Simulation summary

At the DFT (PBEsol) level, a sheet of MoCl3 (+2.4% biaxial strain in its plane) shows a total magnetic moment per atom of 0.2 Bohr magnetons per atom.
According to DFT (PBEsol), AuFeO₂ [C2/m, monoclinic] has a total magnetic moment per atom of 0.0 Bohr magnetons per atom.
According to DFT-LDA, MnRhHg₂ [Fm3̄m, cubic] (under an applied pressure of 3 GPa) has a total magnetic moment per atom of 0.9 Bohr magnetons per atom.
According to DFT (PBE), Co7P5As2 [Cmc21] has a total magnetic moment per atom of 0.0 Bohr magnetons per atom.